Calculated properties

| compound | case | functional | remark | result |
|---|---|---|---|---|
| adsorbate cyclo[CCCHCHCCCHCH] on an IrAl(110) slab with Al and Ir both in the terminating layer | - | rev-vdW-DF2 | - | net Bader charge on the adsorbate -1.79 e; work function change on adsorption (one adsorbate per 1.02 nm²) -0.96 eV; highest harmonic wavenumber of the adsorbate 3085 cm-1 |
| otherwise H-covered Si(110) | band of the Si-H stretch of SiH2 bonded to two Si (2 modes per cell) at the reacting site before the step Si2H5* → SiH* + SiH4(g) (at two bonded surface atoms (Si-Si2H5 and Si-H)), 1.3 nm² cell | r2SCAN+rVV10 | - | mean length of the stretching bonds 1.487 Å; Cartesian force constant between the bond's two atoms (along the bond) 16.4 eV/Å² |
| SnCl₄ adsorbed on hydroxylated monoclinic HfO₂(1̄11) with 2.3 × 10¹⁴ terminal and 2.3 × 10¹⁴ bridging OH per cm² | molecularly adsorbed at 0.76 per nm² | rev-vdW-DF2//r2SCAN+rVV10 | not checked against measurements; a bond of the surface opens | adsorption energy (negative if bound) -1.72 eV |
| amorphous Ga2O3 | Ga atom (with a share of the trapped electrons; neighbours O at 1.86, 1.90 and 1.98 Å; nearest metal Ga at 2.40 Å; 2.73 Å from the defect) at interstitial H (charge -1; as a hydroxyl; nearest metals Ga at 2.5 Å, Ga at 2.5 Å, Ga at 2.6 Å, Ga at 2.7 Å and Ga at 2.7 Å) | r²SCAN | such values missed their lab check; a learned potential made the glass; metals trap two of the electrons, and in HSE06 such forms are almost never as stable as charge +1; includes a lasting rearrangement of the glass | quadrupole coupling C_Q of ⁷¹Ga -31.6 MHz; field-gradient asymmetry η 0.69 |